Simulation summary

Crystal	Symmetry	System	Method	Remark	Result
NiCu2Al	P2/m, No. 10	ε_biax = +0.5% in the (001) plane	PET-OMat-S (machine-learned potential)	-	volume 12 Å³/atom
LaScIn6	P4/mmm, No. 123	ε_biax = +3.6% in the (001) plane	PBEsol	-	density of states within about 0.2 eV of the Fermi level 0.557 states/eV per atom; mean in-plane stress, positive in tension 3.427 GPa
HfZr4C2N3	R-3m	-	PET-OMat-S (machine-learned potential)	-	shear modulus (Hill average) 147.9 GPa; Young's modulus (Hill average) 365.4 GPa; elastic constant C11 427.6 GPa; elastic constant C12 130.5 GPa; elastic constant C13 139.7 GPa; elastic constant C33 398.5 GPa
Ge2SbInTe5	P3m1, No. 156	-	LDA	-	volume 27 Å³/atom
Al2PCl	R-3m, No. 166	-	PET-OMat-S (machine-learned potential)	-	volume 20 Å³/atom
SrAuSi3	I4mm, No. 107	ε_biax = +2.25% in the (001) plane	PET-OMAD-S (machine-learned potential)	-	volume 19 Å³/atom
KH2PO3Te	Cm, No. 8	-	r2SCAN	-	shortest distance from H to its first shell of neighbours 1.020 Å; longest distance from H to its first shell of neighbours 1.020 Å
InGa2SbAs2	P3m1, No. 156	-	PET-OMAD-S (machine-learned potential)	-	lowest optical phonon at the zone centre (negative if imaginary) 36.15 cm⁻¹
W2CoGa	Fm-3m, No. 225	keeping the Fe2CoGa lattice	WC	-	density of states within about 0.2 eV of the Fermi level 0.722 states/eV per atom; mean Fermi velocity 4.091 10⁵ m/s; spin polarisation near the Fermi level -49.63 %; largest spin moment on one atom 0.912 μB
BaPbZr2O6	Pmm2, No. 25	uniaxial [001] strain of +3%	vdW-DF	doubtful	electron effective mass 0.70 m_e
Tl2SnCl6 (thallium hexachlorostannate)	Fm-3m, No. 225	ε_biax = -2.4% in the (001) plane	LDA	-	calculated band gap 1.4 eV
InSbPAs	Pmm2, No. 25	-	PBE+SOC	-	density of states within about 0.2 eV of the Fermi level 0.290 states/eV per atom; mean Fermi velocity 7.151 10⁵ m/s
GeO	-	sheet	rev-vdW-DF2	doubtful: it relaxed to a cell whose proportions differ from the given one's by over 8%	ionization potential 5.9 eV
ZrTe2I2	-	freestanding sheet, keeping the ThTe2I2 lattice	r2SCAN	-	ionization potential 5.5 eV
GaAl2B2N5	R3m, No. 160	0% unlike-species pairs, R3m ordering	SevenNet-l3i5 (machine-learned potential)	-	volume 9 Å³/atom
ordered PbSi0.5Ge1.5	P3m1, No. 156	keeping the Sn2SiGe3 lattice	PBE	-	density of states within about 0.4 eV of the Fermi level 0.311 states/eV per atom